{"compound": "the reaction cyclo[CH(SiH2)CHCHCHCH]* → (Cp)* + SiH2* on Si-terminated Mo3Si(110)", "method": "harmonic transition-state theory on optB88-vdW//rev-vdW-DF2", "remark": "the same calculation in rev-vdW-DF2 missed its lab check on barriers", "log10 of the forward rate constant in s⁻¹ (200 °C)": 10.6, "log10 of the forward rate constant in s⁻¹ (300 °C)": 11.2, "log10 of the forward rate constant in s⁻¹ (400 °C)": 11.6, "log10 of the backward rate constant in s⁻¹ (300 °C, per site at unit coverages)": 9.8}
{"compound": "*Ru(CH₂CHCHCH) → *Ru + *CH₂CHCHCH on Ru(101̄1)", "method": "harmonic transition-state theory on rev-vdW-DF2", "remark": "this method missed its lab check on barriers; the barrier may be too low, as DFT didn't follow the whole path", "log10 of the forward rate constant in s⁻¹ (200 °C)": 5.4, "log10 of the forward rate constant in s⁻¹ (300 °C)": 6.7, "log10 of the forward rate constant in s⁻¹ (400 °C)": 7.6, "log10 of the backward rate constant in s⁻¹ (300 °C, per site at unit coverages)": 5.2}
{"compound": "the reaction Si2H6* + F* → SiH3SiH2* + HF* on Si-terminated NbSi2(10-12)", "method": "harmonic transition-state theory on r2SCAN+rVV10//rev-vdW-DF2", "remark": "the same calculation in rev-vdW-DF2 missed its lab check on barriers", "log10 of the forward rate constant in s⁻¹ (200 °C, per site at unit coverages)": -3.4, "log10 of the forward rate constant in s⁻¹ (300 °C, per site at unit coverages)": -0.4, "log10 of the forward rate constant in s⁻¹ (400 °C, per site at unit coverages)": 1.8, "log10 of the backward rate constant in s⁻¹ (300 °C, per site at unit coverages)": 3.6}
{"compound": "the reaction Mo(NH2)Cl3* → Mo(NH)Cl3* + H* on Mo/N-terminated β-Mo2N(001)", "method": "harmonic transition-state theory on optB88-vdW//rev-vdW-DF2", "remark": "the same calculation in rev-vdW-DF2 missed its lab check on barriers", "log10 of the forward rate constant in s⁻¹ (200 °C)": 1.3, "log10 of the forward rate constant in s⁻¹ (300 °C)": 3.4, "log10 of the forward rate constant in s⁻¹ (400 °C)": 4.9}
{"compound": "reaction MoCp(CO)2(NO)* → Mo(cyclo[CCHCHCHCH])(CO)2(NO)* + H* on Mo(110) precovered with 1.1 (Cp) per nm²", "system": "A = 1.75 nm²", "method": "harmonic transition-state theory on RPBE//rev-vdW-DF2", "remark": "it may split as it lands; the barrier may be too high, as the path starts above the reactants' lowest state; may be too fast, as any rise to the separated fragments isn't counted", "log10 of the forward rate constant in s⁻¹ (200 °C)": -11.7, "log10 of the forward rate constant in s⁻¹ (300 °C)": -7.4, "log10 of the forward rate constant in s⁻¹ (400 °C)": -4.4}
{"compound": "decomposition of surface-bound CHCHCHCHCC to surface-bound CCHCHCHCC and hydrogen adatom on Cu(111)", "method": "harmonic transition-state theory on rev-vdW-DF2", "remark": "this method missed its lab check on barriers", "log10 of the forward rate constant in s⁻¹ (200 °C)": 5.5, "log10 of the forward rate constant in s⁻¹ (300 °C)": 6.8, "log10 of the forward rate constant in s⁻¹ (400 °C)": 7.8, "log10 of the backward rate constant in s⁻¹ (300 °C, per site at unit coverages)": 7.2}
{"compound": "reaction Si2H6* → 2 SiH3* on Si-terminated CoSi2(111) precovered with 3.6 CO per nm²", "system": "A = 1.12 nm²", "method": "harmonic transition-state theory on rev-vdW-DF2", "remark": "this method missed its lab check on clean surfaces' barriers", "log10 of the forward rate constant in s⁻¹ (200 °C)": -1.0, "log10 of the forward rate constant in s⁻¹ (300 °C)": 1.2, "log10 of the forward rate constant in s⁻¹ (400 °C)": 2.7, "log10 of the backward rate constant in s⁻¹ (300 °C, per site at unit coverages)": -4.9, "log10 of the reaction probability per collision from the gas (300 °C, if the layer doesn't block it)": -10.9}
{"compound": "I atom transfer from adsorbed SiI₃CH₃ to the Si-terminated (112) surface of tetragonal WSi₂, leaving SiI₂CH₃*", "method": "harmonic transition-state theory on optB88-vdW//rev-vdW-DF2", "remark": "the same calculation in rev-vdW-DF2 missed its lab check on barriers", "log10 of the forward rate constant in s⁻¹ (200 °C)": 10.3, "log10 of the forward rate constant in s⁻¹ (300 °C)": 10.8, "log10 of the forward rate constant in s⁻¹ (400 °C)": 11.1, "log10 of the backward rate constant in s⁻¹ (300 °C, per site at unit coverages)": -3.0, "log10 of the reaction probability per collision from the gas (300 °C)": -0.1}
{"compound": "SiHCH₃* → CH₃* + SiH* on Co/Si-terminated CoSi(100)", "method": "harmonic transition-state theory on optB88-vdW//rev-vdW-DF2", "remark": "the same calculation in rev-vdW-DF2 missed its lab check on barriers", "log10 of the forward rate constant in s⁻¹ (200 °C)": 2.4, "log10 of the forward rate constant in s⁻¹ (300 °C)": 4.2, "log10 of the forward rate constant in s⁻¹ (400 °C)": 5.5, "log10 of the backward rate constant in s⁻¹ (300 °C, per site at unit coverages)": 8.4}
{"compound": "CH₂CCCHCHC + O → CHCCCHCHC + OH reaction with all species adsorbed on Ir(211)", "method": "harmonic transition-state theory on optB88-vdW//rev-vdW-DF2", "remark": "the same calculation in rev-vdW-DF2 missed its lab check on barriers", "log10 of the forward rate constant in s⁻¹ (200 °C, per site at unit coverages)": -4.4, "log10 of the forward rate constant in s⁻¹ (300 °C, per site at unit coverages)": -1.2, "log10 of the forward rate constant in s⁻¹ (400 °C, per site at unit coverages)": 1.0, "log10 of the backward rate constant in s⁻¹ (300 °C, per site at unit coverages)": -2.3}
{"compound": "Al(CH₃CH(CH₂)CH₃)Cl(ad) dissociation to Al(CH₃CH(CH₂)CH₃)(ad) + Cl(ad) over CoAl(110) (Al/Co termination)", "method": "harmonic transition-state theory on rev-vdW-DF2", "remark": "this method missed its lab check on barriers", "log10 of the forward rate constant in s⁻¹ (200 °C)": 10.5, "log10 of the forward rate constant in s⁻¹ (300 °C)": 10.8, "log10 of the forward rate constant in s⁻¹ (400 °C)": 11.1, "log10 of the backward rate constant in s⁻¹ (300 °C, per site at unit coverages)": 9.1}
{"compound": "the reaction SiClI* → SiI* + Cl* on Si-terminated C54-TiSi2(111)", "method": "harmonic transition-state theory on r2SCAN+rVV10//rev-vdW-DF2", "remark": "the same calculation in rev-vdW-DF2 missed its lab check on barriers; no saddle was found on the path", "log10 of the forward rate constant in s⁻¹ (200 °C)": 6.6, "log10 of the forward rate constant in s⁻¹ (300 °C)": 7.8, "log10 of the forward rate constant in s⁻¹ (400 °C)": 8.7, "log10 of the backward rate constant in s⁻¹ (300 °C, per site at unit coverages)": 9.0}
{"compound": "surface reaction NH₂NH_ads → NH₂_ads + NH_ads over Rh(111)", "method": "harmonic transition-state theory on rev-vdW-DF2", "remark": "this method missed its lab check on barriers", "log10 of the forward rate constant in s⁻¹ (200 °C)": 7.0, "log10 of the forward rate constant in s⁻¹ (300 °C)": 8.2, "log10 of the forward rate constant in s⁻¹ (400 °C)": 9.0, "log10 of the backward rate constant in s⁻¹ (300 °C, per site at unit coverages)": -3.1}
{"compound": "bond scission of adsorbed CH₃NH that gives CH₃* and NH* on the Si-terminated (101̄2) surface of TaSi₂", "method": "harmonic transition-state theory on r2SCAN+rVV10//rev-vdW-DF2", "remark": "the same calculation in rev-vdW-DF2 missed its lab check on barriers; the surface itself rearranges", "log10 of the forward rate constant in s⁻¹ (200 °C)": -8.9, "log10 of the forward rate constant in s⁻¹ (300 °C)": -4.9, "log10 of the forward rate constant in s⁻¹ (400 °C)": -2.0, "log10 of the backward rate constant in s⁻¹ (300 °C, per site at unit coverages)": -12.8}
{"compound": "cleavage of surface-bound HF into adsorbed F and H atoms on the Al-terminated (110) facet of γ-TiAl", "method": "harmonic transition-state theory on r2SCAN+rVV10//rev-vdW-DF2", "remark": "the same calculation in rev-vdW-DF2 missed its lab check on barriers; the slab's lower magnetic state isn't used", "log10 of the forward rate constant in s⁻¹ (200 °C)": 10.8, "log10 of the forward rate constant in s⁻¹ (300 °C)": 10.9, "log10 of the forward rate constant in s⁻¹ (400 °C)": 10.9, "log10 of the backward rate constant in s⁻¹ (300 °C, per site at unit coverages)": -4.1, "log10 of the reaction probability per collision from the gas (300 °C)": -0.6}
{"compound": "CH₃NH₂* -> CH₂NH₂* + H* on δ-Ni₂Si(100) with Ni termination, in the b < a < c setting", "method": "harmonic transition-state theory on rev-vdW-DF2", "remark": "this method missed its lab check on barriers", "log10 of the forward rate constant in s⁻¹ (200 °C)": 2.5, "log10 of the forward rate constant in s⁻¹ (300 °C)": 4.1, "log10 of the forward rate constant in s⁻¹ (400 °C)": 5.3, "log10 of the backward rate constant in s⁻¹ (300 °C, per site at unit coverages)": 8.8, "log10 of the reaction probability per collision from the gas (300 °C)": -0.6}